DFT results

- NaYIr5Au5 (space group Cmm2, #35): PBE density of electronic states g(E) within roughly 0.4 eV on either side of the Fermi level 0.691 states/eV per atom